First-principles data

crystal, symmetry, system, functional, remark, result
TiC3O8, "C2/m, monoclinic", -, DFT (PBE), doubtful, unit-cell parameter a 10.01 Å; c-axis length 4.975 Å; β (conventional cell) 94.59 deg
ordered Cd0.5Zn0.5Te, "P3m1, trigonal", uniaxial strain ε = +0.75% along [11-20], DFT (PBEsol), -, volume 30.8 Å³/atom
ordered Sc0.5Al0.5N, "Cm, monoclinic", -, PW91, -, orientationally averaged effective hole mass (harmonic average) 1.211 m0
CuSbPBr, P3m1, -, r²SCANh, -, calculated E_gap 0.58 eV